{"compound": "second transition state in the aqueous cleavage of the Si-Si bond of Si(OH)3-SiH2BH3⁻ (a cluster model of boron-doped silicon) by F⁻", "system": "3 further explicit waters, etchant at 1 mol/L, associative path; at this point: Si-Si breaks and H transfer", "method": "B3LYP-D4/C-PCM", "remark": "continuum solvation is poor at so high a charge", "Si-Si distance (bond to the leaving group) [Å]": 3.230, "magnitude of the imaginary frequency [cm-1]": 143}
{"compound": "Sc,F-codoped polar orthorhombic Hf₀.₅Zr₀.₅O₂ (Pca2₁) with Sc on 6.25% of cation sites and F on 3.12% of anion sites", "system": "fully relaxed, single Hf₁₅Zr₁₅Sc₂O₆₂F₂ SQS", "method": "r2SCAN", "remark": "not checked against measurements", "mean optical permittivity": 4.79}
{"compound": "gas-phase insertion pathway from HfF₄ + SiH₂ to Hf(SiH₂F)F₃", "method": "transition-state theory with Eckart tunneling on PW6B95-D3(BJ)//ωB97X-D3(BJ)", "remark": "the same calculation in ωB97M-V missed its lab check on rates; in ωB97M-V at 300 °C it's limited by collisions, so only an upper bound; overstated, as the saddle lies below the reactants; may be far slower at low pressure", "log10 of the rate constant in cm³ molecule⁻¹ s⁻¹ (100 °C, high-pressure limit)": -9.4, "log10 of the rate constant in cm³ molecule⁻¹ s⁻¹ (200 °C, high-pressure limit)": -9.3, "log10 of the rate constant in cm³ molecule⁻¹ s⁻¹ (300 °C, high-pressure limit)": -9.3, "log10 of the rate constant in cm³ molecule⁻¹ s⁻¹ (400 °C, high-pressure limit)": -9.2}
{"compound": "ruthenium (10-10) surface, bare before adsorption, with 2.2 × 10¹⁴ O atoms/cm² adsorbed", "system": "removal of one surface atom as Ru(g), cell area 0.92 nm²", "method": "RPBE//r²SCAN+rVV10", "remark": "not checked against measurements; an upper bound; r2SCAN+rVV10's magnetism here may be an artefact", "removal energy (at the easiest site found, with any ligands taken from the surface) [eV]": 6.86}